DFT-PBEsol run on monoclinic Ca₂Cu₃Ga [Cm] finished: mean density of states in a window of roughly ±0.2 eV centred on EF = 0.558 states/eV per atom, Voigt–Reuss–Hill shear modulus = 24.45 GPa, E_Hill = 65.15 GPa, unscreened plasma energy averaged over polarisation directions = 3.934 eV, ρ0λ averaged over transport directions = 14.59 10⁻¹⁶ Ω m², polycrystalline Poisson's ratio ν (Hill average) = 0.333